Q: What does r2SCAN+rVV10 give for BeBr2·H2O [Cmc21, orthorhombic]?
A: The formation energy per atom is -1.12 eV/atom.

Q: What does r²SCAN give for AgPd2S3 [P-3m1, trigonal]?
A: The formation energy per atom is -0.32 eV/atom.

Task: estimate the r2SCAN+rVV10 result for O6Pb3Tc [Cmc21, orthorhombic].
Answer: formation energy per atom -1.37 eV/atom

Q: What does r²SCAN give for In3Nb3Rh2 [P-62m, hexagonal]?
A: The formation energy per atom is -0.28 eV/atom.

Q: What does r²SCAN give for Cu3ScZr2 [P4/mmm, tetragonal]?
A: The formation energy per atom is -0.16 eV/atom.

Q: What does r²SCAN give for Mg3HfPt4 [Pmma]?
A: The formation energy per atom is -1.00 eV/atom.

Q: What does r²SCAN give for ordered CaPt2Ge0.5Si1.5 [P-4m2, tetragonal]?
A: The formation energy per atom is -0.96 eV/atom.

Task: estimate the r2SCAN+U result for F6NiPt [Fm-3m, cubic].
Answer: formation energy per atom -1.77 eV/atom

Task: estimate the r²SCAN result for TaCr3Al2C2 [P3m1].
Answer: formation energy per atom -0.20 eV/atom

Task: estimate the r²SCAN result for Ti5Rh4Pt [P4/mmm].
Answer: formation energy per atom -0.82 eV/atom

Q: What does r2SCAN+U+rVV10 give for Cl6Fr2Mo [Fm-3m, cubic]?
A: The formation energy per atom is -1.72 eV/atom.

Task: estimate the r²SCAN result for Ir2LaZr2 [I4/mmm, tetragonal].
Answer: formation energy per atom -0.86 eV/atom

Task: estimate the r2SCAN+rVV10 result for BrCaCl2Rb [P4/mmm, tetragonal].
Answer: formation energy per atom -2.47 eV/atom

Q: What does r²SCAN give for NiPb3Y5 [P63/mcm, hexagonal]?
A: The formation energy per atom is -0.67 eV/atom.

Task: estimate the r²SCAN result for AgAu2 [Immm, orthorhombic].
Answer: formation energy per atom -0.06 eV/atom

Task: estimate the r²SCAN result for CrMnS4V [Cm, monoclinic].
Answer: formation energy per atom -1.09 eV/atom

Q: What does r²SCAN give for SSe2Zr2 [Immm, orthorhombic]?
A: The formation energy per atom is -1.65 eV/atom.

Task: estimate the r2SCAN+U result for Bi2FeF11 [Ibam].
Answer: formation energy per atom -2.21 eV/atom

Task: estimate the r²SCAN result for FeGeNa2S4 [I-4, tetragonal].
Answer: formation energy per atom -0.88 eV/atom

Q: What does r²SCAN give for Mn4Ir2GaSi [P-4m2]?
A: The formation energy per atom is -0.49 eV/atom.

Task: estimate the r²SCAN result for AlNbO4 [F-43m, cubic].
Answer: formation energy per atom -2.98 eV/atom

Task: estimate the r2SCAN+rVV10 result for TlHoTe2 [R-3m].
Answer: formation energy per atom -1.23 eV/atom

Task: estimate the r²SCAN result for MoNiV [P4/nmm, tetragonal].
Answer: formation energy per atom -0.12 eV/atom

Task: estimate the r2SCAN+rVV10 result for F3OP [P-3m1, trigonal].
Answer: formation energy per atom -2.67 eV/atom

Q: What does r²SCAN give for F6HfNaRb [P-31c, trigonal]?
A: The formation energy per atom is -3.65 eV/atom.

Q: What does r²SCAN give for KGeH2 [P1]?
A: The formation energy per atom is -0.19 eV/atom.

Q: What does r²SCAN give for Fe4Rh2GaSi [P-4m2]?
A: The formation energy per atom is -0.35 eV/atom.

Task: estimate the r²SCAN result for Ag6Mg8Sn [R-3, rhombohedral].
Answer: formation energy per atom -0.11 eV/atom

Q: What does r2SCAN+U give for CsRb2PuCl5 [Immm]?
A: The formation energy per atom is -2.22 eV/atom.

Q: What does r2SCAN+rVV10 give for ordered Cs1.5Na0.5Se [Ibam, orthorhombic]?
A: The formation energy per atom is -1.28 eV/atom.

Q: What does r2SCAN+rVV10 give for Cs2LiCmI6 [Fm-3m, cubic]?
A: The formation energy per atom is -1.63 eV/atom.

Q: What does r²SCAN give for ordered Mg0.5Zn0.5PdAl [P-3m1, trigonal]?
A: The formation energy per atom is -0.59 eV/atom.